| crystal | space group | system | method | remark | result |
|---|---|---|---|---|---|
| otherwise H-covered Ge(110) | - | band of the antisymmetric Si-H stretch of SiH3 bonded to Si (one mode per cell) at the reacting site after the step Si2H6(g) → Si2H5* + H* (at two bonded surface atoms (bare Ge and bare Ge)), 1.4 nm² cell | rev-vdW-DF2 | not checked against measurements; the product may have lower forms | surface-normal component of the infrared intensity per cell 1.3 km/mol |
| isolated Ag adatom at the B-type step (triangular microfacet) on Pd(111) | - | - | transition-state theory on r2SCAN+rVV10 with PBEsol's prefactor | this method missed its lab check on barriers; the slab's magnetism may be an artefact; only a scale, as the barrier is under 3 kT | terrace diffusion hop rate per path at 100 °C 1.2e+11 s⁻¹; terrace diffusion hop rate per path at 250 °C 2.5e+11 s⁻¹; terrace diffusion hop rate per path at 400 °C 3.7e+11 s⁻¹ |
| Pt_Si in Ti<sub>5</sub>Si<sub>3</sub>(0001) (Si/Ti-terminated, site depth 2.6 Å) | - | - | rev-vdW-DF2 | this method missed its lab check on pure metals | formation energy of substitutional Pt on the Si site (referenced to the elemental solids) 0.17 eV; solute segregation energy (zero at the corresponding site 5.1 Å deep, negative where this site is more stable) -0.29 eV |
| monoclinic HfO<sub>2</sub> | P2<sub>1</sub>/c | Ti<sub>Hf</sub>-Zr<sub>Hf</sub> associate, charge -1, spin 1/2, about C1 symmetry, nucleus: Ti with 7 O at 2.03 to 2.32 Å, part of the defect and with the most spin | HSE06 hybrid DFT | transition-metal guests' couplings missed their lab check; the orbital term is left out, and may be large | axial component of the ⁴⁷Ti hyperfine tensor, (A∥ − a<sub>iso</sub>)/2 17.0 MHz |
| tetragonal BaTiO<sub>3</sub> | P4mm | point defect Li<sub>Ba</sub> | DD-RSH-CAM | the perfect host is probably unstable at 0 K | minimum Li–O interatomic distance in charge state +1 1.95 Å; lithium displacement from the lattice site in the +1 charge state 0.91 Å; minimum Li–O interatomic distance in charge state -1 2.06 Å; lithium displacement from the lattice site in the -1 charge state 1.17 Å |
| a-InGaZnO (In:Ga:Zn = 4:1:1) | - | In atom (neighbours O at 2.12, 2.16, 2.19, 2.20 and 2.21 Å; H at 1.80 Å; nearest metal In at 2.96 Å; 1.8 Å from the defect) at an O vacancy holding two H (charge 0; as two H on metals; the missing O was bonded to 4 In; nearest metals In at 2.1 Å, In at 2.2 Å, In at 2.3 Å, In at 2.4 Å and Ga at 3.2 Å) | HSE06 on r2SCAN geometries | such values missed their lab check, which had only other elements; a learned potential made the glass | ¹¹⁵In quadrupolar coupling constant C_Q -186 MHz; EFG asymmetry parameter η 0.31 |
| an In vacancy near the interface of Al2O3 on As-terminated In0.5Ga0.5As(001) | - | 5.4 Å into the In0.5Ga0.5As from interface 2, the lower As-terminated (001) face of In0.5Ga0.5As against Al2O3, at a site bonded to 4 As | HISS | one site in one model; one charge is only metastable; the same calculation in HSE06 missed its lab check | thermodynamic charge transition level ε(-1/-2) referenced to the In<sub>0.5</sub>Ga<sub>0.5</sub>As valence band maximum 1.27 eV; thermodynamic charge transition level ε(-1/-3) referenced to the In<sub>0.5</sub>Ga<sub>0.5</sub>As valence band maximum 1.12 eV; thermodynamic charge transition level ε(-2/-3) referenced to the In<sub>0.5</sub>Ga<sub>0.5</sub>As valence band maximum 0.98 eV |
| α-cristobalite SiO<sub>2</sub>(101) with 4.9 NH<sub>2</sub> per 100 Å² | - | etch step (*O)3Si(NH2) + HF(g) → (*O)3SiF + NH3(g) (HF replacing NH2), 1.63 nm² cell | HSE06-D3(BJ)//r2SCAN+rVV10 | the surface is metastable, as it has a lower form | theoretical energy gap E<sub>g</sub> of the thin slab with its surface states prior to the reaction 6.05 eV; slab valence band maximum (VBM) including surface states, relative to vacuum, before reaction -6.70 eV; vacuum-referenced lowest unoccupied eigenvalue of the slab prior to the step -0.64 eV; theoretical gap between the highest occupied and lowest unoccupied levels of the thin slab, surface states included, after the step and loss of any gaseous product 5.90 eV; highest occupied orbital energy ε<sub>HOMO</sub> of the slab relative to E<sub>vac</sub> (post-step, any volatile product removed) -6.74 eV; lowest unoccupied energy level of the slab relative to vacuum after the reaction step and removal of any gaseous product -0.84 eV |